Computed values

compound; symmetry; functional; net moment [μB/atom]
CaMnAgGe2; F222, #22; GAM; 0.83
CoPt2Cu3; Cmcm, #63; HSE12; 0.40